monoclinic ordered HgBr1.5I0.5 (Cm, No. 8) by HSE06+D3 => lattice parameter a 7.154 angstrom, unit cell dimension b 4.796 angstrom, lattice parameter c 13.08 angstrom, calculated density 5.681 g/cm3, nearest-neighbor distance averaged over all atoms 2.489 angstrom, conventional unit cell angle β 90.08 °
cubic niobium monoxide (NbO) (Pm-3m, No. 221), uniaxial strain ∥ [111]: -0.5% by r2SCAN meta-GGA => lattice parameter a 4.215 angstrom, calculated density 7.243 g/cm3, nearest-neighbor distance averaged over all atoms 2.108 angstrom, shortest Nb–X distance (X in the first shell) 2.108 angstrom, d_max from Nb to its first coordination shell 2.108 angstrom, average transverse strain 0.150 %; vs experimental value: unstrained NbO (Pm-3m): a = 4.211 Å (X-ray diffraction); unstrained NbO (cubic, Pm-3m): density 7.3 g/cm³ (theoretical density)
rock-salt MgSe (Fm-3m), -0.75% uniaxial strain along [111] by r2SCAN meta-GGA => lattice parameter a 5.456 angstrom, calculated density 4.224 g/cm3, nearest-neighbor distance averaged over all atoms 2.728 angstrom, shortest Se–X distance (X in the first shell) 2.728 angstrom, d_max from Se to its first coordination shell 2.728 angstrom, average transverse strain 0.159 %; vs experimental value: unstrained MgSe (rock salt, Fm-3m): density 4.21 g/cm³; unstrained MgSe (rock-salt, Fm-3m): a = 5.45 Å (298 K)
rhombohedral InGa6P7 (R3m, No. 160), external pressure of 2 GPa by r2SCAN meta-GGA => lattice parameter a 3.868 angstrom, lattice parameter c 66.55 angstrom, calculated density 4.332 g/cm3, nearest-neighbor distance averaged over all atoms 2.351 angstrom, shortest Ga–X distance (X in the first shell) 2.329 angstrom, d_max from Ga to its first coordination shell 2.361 angstrom
orthorhombic NdTeF (Cmme, No. 67) by DFT (PBEsol) => lattice parameter a 5.825 angstrom, unit cell dimension b 5.840 angstrom, lattice parameter c 7.561 angstrom, calculated density 7.511 g/cm3, nearest-neighbor distance averaged over all atoms 2.747 angstrom
orthorhombic ordered Sn0.25Ge0.125Si0.625 (Cmm2, No. 35) by r2SCAN meta-GGA => lattice parameter a 8.094 angstrom, unit cell dimension b 8.115 angstrom, lattice parameter c 5.784 angstrom, calculated density 3.938 g/cm3, nearest-neighbor distance averaged over all atoms 2.447 angstrom
β-gallium selenide (P63/mmc, No. 194) by HSE06+D3 => lattice parameter a 3.758 angstrom, lattice parameter c 16.38 angstrom, calculated density 4.932 g/cm3, nearest-neighbor distance averaged over all atoms 2.453 angstrom, shortest Ga–X distance (X in the first shell) 2.448 angstrom, d_max from Ga to its first coordination shell 2.457 angstrom; vs experimental value: a = 3.755 Å (β (GaS type), β assignment uncertain), density 5.03 g/cm³ (hexagonal)
orthorhombic Nb6Cu3Ag (Amm2, No. 38), biaxially strained by -2.25% in the (010) plane by r2SCAN meta-GGA => lattice parameter a 4.584 angstrom, unit cell dimension b 4.780 angstrom, lattice parameter c 14.38 angstrom, calculated density 9.021 g/cm3, nearest-neighbor distance averaged over all atoms 2.674 angstrom, shortest Ag–X distance (X in the first shell) 2.605 angstrom
stannite Cu2ZnSiTe4 by r2SCAN meta-GGA => lattice parameter a 5.978 angstrom, lattice parameter c 11.90 angstrom, calculated density 5.708 g/cm3, nearest-neighbor distance averaged over all atoms 2.570 angstrom, shortest Zn–X distance (X in the first shell) 2.672 angstrom, d_max from Zn to its first coordination shell 2.672 angstrom; vs experimental value: a = 5.972, c = 11.797 Å (stannite, 300 K), density 5.77 g/cm³ (stannite, 300 K, X-ray)
orthorhombic ordered Sn0.25Si0.25Ge0.5 (Pmm2, No. 25), uniaxial strain ∥ [100]: -1.6% by r2SCAN meta-GGA => lattice parameter a 4.049 angstrom, unit cell dimension b 4.139 angstrom, lattice parameter c 5.892 angstrom, calculated density 4.911 g/cm3, nearest-neighbor distance averaged over all atoms 2.483 angstrom, shortest Si–X distance (X in the first shell) 2.434 angstrom
tetragonal Li3InAl2Se6 (I-4, No. 82) by r2SCAN meta-GGA => lattice parameter a 5.910 angstrom, lattice parameter c 33.27 angstrom, calculated density 3.792 g/cm3, nearest-neighbor distance averaged over all atoms 2.452 angstrom
rhombohedral aluminum carbide (R-3m, No. 166), biaxially strained by +1% in the (10-10) plane by r2SCAN meta-GGA => lattice parameter a 3.331 angstrom, lattice parameter c 25.17 angstrom, calculated density 2.944 g/cm3, nearest-neighbor distance averaged over all atoms 1.969 angstrom, shortest Al–X distance (X in the first shell) 1.928 angstrom, d_max from Al to its first coordination shell 2.186 angstrom; vs experimental value: unstrained Al4C3 (9R, R-3m): a = 3.33, c = 24.89 Å (X-ray diffraction); unstrained Al4C3 (hexagonal, R-3m): density 2.99 g/cm³